- cubic CdSe (F-43m): PBEsol theoretical VBM–CBM gap 0.5 eV; vs observed: band gap = 1.7 eV (zincblende, 300 K)
- tetragonal Sc5 Si1 Te4 (I4/m), (100) facet, 18.2 Å film: r2SCAN theoretical VBM–CBM gap 0.0 eV
- tetragonal Al1 Cu1 Ni2 (I4/mmm): HSE06 theoretical VBM–CBM gap 0.0 eV
- cubic Ag1 Zn2 Zr1 (Fm-3m), (110) facet, 9.0 Å film: HSE06 theoretical VBM–CBM gap 0.0 eV